DFT results

According to r2SCAN+rVV10, C6H10N6O4 (space group P-1) has an average Bader volume of C of 5.2 Å^3, an average Bader volume of H of 3.1 Å^3, an average Bader volume of O of 16.6 Å^3 and an average Bader volume of N of 15.1 Å^3.
According to r2SCAN+rVV10, Cs3NpSn2Te6 (space group C2/m) has an average Bader volume of Cs of 40.7 Å^3, an average Bader volume of Np of 22.7 Å^3, an average Bader volume of Sn of 25.3 Å^3 and an average Bader volume of Te of 46.8 Å^3.
At the r2SCAN+rVV10 level, Sn3SeS2 (space group P-3m1) shows an average Bader volume of Sn of 22.5 Å^3, an average Bader volume of Se of 29.6 Å^3 and an average Bader volume of S of 26.4 Å^3.
At the r²SCAN level, Ca3In2Ga4 (space group C2/m) shows an average Bader volume of Ca of 15.1 Å^3, an average Bader volume of In of 29.6 Å^3 and an average Bader volume of Ga of 27.4 Å^3.
According to r2SCAN+rVV10, C2H12N2O7P2 (space group P-1) has an average Bader volume of C of 7.9 Å^3, an average Bader volume of H of 3.4 Å^3, an average Bader volume of P of 2.9 Å^3, an average Bader volume of O of 17.5 Å^3 and an average Bader volume of N of 12.7 Å^3.
According to r2SCAN+rVV10, CsPbCdCl5 (space group C2/c) has an average Bader volume of Cs of 38.9 Å^3, an average Bader volume of Pb of 24.5 Å^3, an average Bader volume of Cd of 20.4 Å^3 and an average Bader volume of Cl of 36.2 Å^3.
According to r2SCAN+rVV10, Ce2(C3H2O6)3·6H2O (space group R32) has an average Bader volume of Ce of 16.6 Å^3, an average Bader volume of H of 1.6 Å^3, an average Bader volume of C of 4.7 Å^3 and an average Bader volume of O of 16.1 Å^3.
According to r²SCAN, Ba3Sr2Ca7 (space group P2/m) has an average Bader volume of Ba of 47.6 Å^3, an average Bader volume of Sr of 51.1 Å^3 and an average Bader volume of Ca of 51.2 Å^3.
According to r2SCAN+rVV10, BaCa4Se5 (space group C2/m) has an average Bader volume of Ba of 26.0 Å^3, an average Bader volume of Ca of 14.2 Å^3 and an average Bader volume of Se of 39.0 Å^3.
According to r²SCAN, Ca2Au4Al5 (space group Fmmm) has an average Bader volume of Ca of 14.3 Å^3, an average Bader volume of Au of 32.2 Å^3 and an average Bader volume of Al of 12.3 Å^3.
At the r²SCAN level, Ti5Fe4Co (space group P4/mmm) shows an average Bader volume of Ti of 9.6 Å^3, an average Bader volume of Fe of 16.2 Å^3 and an average Bader volume of Co of 16.4 Å^3.
According to r2SCAN+rVV10, Tl4SeS2 (space group Cmcm) has an average Bader volume of Tl of 29.0 Å^3, an average Bader volume of Se of 32.0 Å^3 and an average Bader volume of S of 28.6 Å^3.
At the r²SCAN level, Ba2Ca3Zn2 (space group Cmmm) shows an average Bader volume of Ba of 42.4 Å^3, an average Bader volume of Ca of 27.6 Å^3 and an average Bader volume of Zn of 46.3 Å^3.
According to r2SCAN+rVV10, PbMgIn2I6 (space group R3) has an average Bader volume of Pb of 26.4 Å^3, an average Bader volume of Mg of 6.6 Å^3, an average Bader volume of In of 34.9 Å^3 and an average Bader volume of I of 50.6 Å^3.
At the r2SCAN+rVV10 level, Cs3ZnI5 (space group Pnma) shows an average Bader volume of Cs of 40.4 Å^3, an average Bader volume of Zn of 14.9 Å^3 and an average Bader volume of I of 54.8 Å^3.
According to r²SCAN, NaSCN (space group Pnma) has an average Bader volume of Na of 9.3 Å^3, an average Bader volume of C of 11.9 Å^3, an average Bader volume of N of 22.9 Å^3 and an average Bader volume of S of 31.1 Å^3.